DFT results

- wolframite InTaO4, based on the r2SCAN crystal structure: LC-ωPBE calculated energy band gap 10.94 eV